Computed values

We ran PBEsol+U on AuCrO2 (space group Cmcm) and found that its effective mass of electrons is 0.85 m_0.
We ran BEEF-vdW on ZnIn3PTe2Se2 (space group P1) and found that its effective mass of electrons is 0.09 m_0.
We ran r²SCAN on NaIrS2 (space group R3m) and found that its effective mass of electrons is 0.37 m_0.
We ran MS0 on NaLuTe2 (space group R-3m) and found that its effective mass of electrons is 0.44 m_0.